## the gas-phase reaction Al(NH2)2(NMe2) → Al(NH2)(NMe2) + NH2
ωB97M(2)//PBE0-D3(BJ) results
remark: not checked against measurements
bond dissociation enthalpy at 298 K: 448.2 kJ mol⁻¹

## gas-phase reaction Mo(NEtMe)4 → Mo(NEtMe)3 + NEtMe
PBE0-D3(BJ) results
remark: not checked against measurements
bond dissociation enthalpy at 298 K: 259.0 kJ mol⁻¹
reaction entropy at 298 K and 1 bar: 235 J/(mol K)

## gas-phase reaction SnI2 → SnI + I
r²SCAN-D4//PBE0-D3(BJ) results
remark: spin-orbit coupling is treated only roughly
bond dissociation enthalpy at 298 K: 255.4 kJ mol⁻¹

## gas-phase reaction VCl3I → VCl3 + I
ωB97M(2)//PBE0-D3(BJ) results
bond dissociation enthalpy at 298 K: 191.5 kJ mol⁻¹

## the gas-phase reaction Lu(OtBu)3 → Lu(OtBu)2 + OtBu
r²SCAN-D4//PBE0-D3(BJ) results
remark: not checked against measurements
bond dissociation enthalpy at 298 K: 430.2 kJ mol⁻¹

## gas-phase reaction WCp2H2 → WCp2H + H
PBE0-D3(BJ) results
remark: not checked against measurements
bond dissociation enthalpy at 298 K: 299.1 kJ mol⁻¹
reaction entropy at 298 K and 1 bar: 126 J/(mol K)

## gas-phase reaction CuCl(PF3) → CuCl + PF3
r²SCAN-D4//PBE0-D3(BJ) results
remark: this method missed its lab check
bond dissociation enthalpy at 298 K: 191.3 kJ mol⁻¹

## gas-phase reaction TaCl4(OEt) → TaCl3(OEt) + Cl
PBE0-D3(BJ) results
bond dissociation enthalpy at 298 K: 378.3 kJ mol⁻¹
reaction entropy at 298 K and 1 bar: 141 J/(mol K)

## the gas-phase reaction AlMe(NH2)2 → Al(NH2)2 + Me
CCSD(T)//PBE0-D3(BJ) results
remark: not checked against measurements
bond dissociation enthalpy at 298 K: 353.4 kJ mol⁻¹

## gas-phase reaction Ir(Me-amd)(chd) → Ir(Me-amd) + chd, Me-amd: N,N'-dimethylacetamidinato, chd: 1,3-cyclohexadiene
CCSD(T)//PBE0-D3(BJ) results
remark: not checked against measurements
bond dissociation enthalpy at 298 K: 417.2 kJ mol⁻¹

## gas-phase reaction LaCp2(NEtMe) → LaCp2 + NEtMe
ωB97M-V//PBE0-D3(BJ) results
remark: not checked against measurements
bond dissociation enthalpy at 298 K: 344.2 kJ mol⁻¹
ΔG (298 K, 1 bar): 292 kJ mol⁻¹
ΔG (500 K, 1 bar): 255 kJ mol⁻¹
ΔG (700 K, 1 bar): 219 kJ mol⁻¹

## gas-phase reaction SiCl2(NMe2)2 → SiCl2(NMe2) + NMe2
ωB97M-V//PBE0-D3(BJ) results
remark: not checked against measurements
bond dissociation enthalpy at 298 K: 414.8 kJ mol⁻¹
ΔG (298 K, 1 bar): 354 kJ mol⁻¹
ΔG (500 K, 1 bar): 313 kJ mol⁻¹
ΔG (700 K, 1 bar): 271 kJ mol⁻¹

## the gas-phase reaction SiMe2(NH2)2 → SiMe(NH2)2 + Me
ωB97M-V//PBE0-D3(BJ) results
bond dissociation enthalpy at 298 K: 396.8 kJ mol⁻¹
ΔG (298 K, 1 bar): 345 kJ mol⁻¹
ΔG (500 K, 1 bar): 309 kJ mol⁻¹
ΔG (700 K, 1 bar): 275 kJ mol⁻¹

## gas-phase reaction ReEt(CO)5 → ReEt(CO)4 + CO
ωB97M(2)//PBE0-D3(BJ) results
remark: not checked against measurements
bond dissociation enthalpy at 298 K: 116.4 kJ mol⁻¹

## gas-phase reaction Se(NEt2)2 → Se(NEt2) + NEt2
r²SCAN-D4//PBE0-D3(BJ) results
remark: not checked against measurements
bond dissociation enthalpy at 298 K: 144.5 kJ mol⁻¹

## gas-phase reaction In(NEt2) → In + NEt2
ωB97M-V//PBE0-D3(BJ) results
remark: not checked against measurements; spin-orbit coupling is treated only roughly
bond dissociation enthalpy at 298 K: 238.8 kJ mol⁻¹
ΔG (298 K, 1 bar): 199 kJ mol⁻¹
ΔG (500 K, 1 bar): 172 kJ mol⁻¹
ΔG (700 K, 1 bar): 145 kJ mol⁻¹

## the gas-phase reaction TiMeCl3 → TiCl3 + Me
PBE0-D3(BJ) results
bond dissociation enthalpy at 298 K: 213.1 kJ mol⁻¹
reaction entropy at 298 K and 1 bar: 154 J/(mol K)

## the gas-phase reaction WF5(OH) → WF4(OH) + F
ωB97M(2)//PBE0-D3(BJ) results
bond dissociation enthalpy at 298 K: 461.1 kJ mol⁻¹

## the gas-phase reaction AlMe2(OiPr) → AlMe2 + OiPr
PBE0-D3(BJ) results
remark: not checked against measurements
bond dissociation enthalpy at 298 K: 465.8 kJ mol⁻¹
reaction entropy at 298 K and 1 bar: 172 J/(mol K)

## gas-phase reaction PtMe2(tmeda) → PtMe2 + tmeda, tmeda: tetramethylethylenediamine
CCSD(T)//PBE0-D3(BJ) results
remark: not checked against measurements
bond dissociation enthalpy at 298 K: 226.6 kJ mol⁻¹

## the gas-phase reaction VO(OiPr)3 → VO(OiPr)2 + OiPr
ωB97M-V//PBE0-D3(BJ) results
remark: not checked against measurements; unsure, as CCSD(T) disagrees
bond dissociation enthalpy at 298 K: 344.9 kJ mol⁻¹
ΔG (298 K, 1 bar): 273 kJ mol⁻¹
ΔG (500 K, 1 bar): 223 kJ mol⁻¹
ΔG (700 K, 1 bar): 174 kJ mol⁻¹

## the gas-phase reaction HfF2Cl2 → HfFCl2 + F
ωB97M(2)//PBE0-D3(BJ) results
remark: not checked against measurements
bond dissociation enthalpy at 298 K: 657.3 kJ mol⁻¹

## gas-phase reaction SiCl3Br → SiCl3 + Br
PBE0-D3(BJ) results
bond dissociation enthalpy at 298 K: 371.3 kJ mol⁻¹
reaction entropy at 298 K and 1 bar: 140 J/(mol K)

## gas-phase reaction BiH2(NCO) → BiH2 + NCO
CCSD(T)//PBE0-D3(BJ) results
remark: not checked against measurements
bond dissociation enthalpy at 298 K: 277.2 kJ mol⁻¹